Computed values

| Compound | Space group | Functional | θD from the mean sound velocity [K] |
|---|---|---|---|
| LaYO2H2 | P4/nmm, #129 | MACE-MPA-0 (machine-learned potential) | 461.6 |
| K2TaBiO6 (potassium tantalum bismuth oxide) | Fm-3m, #225 | WC | 519.2 |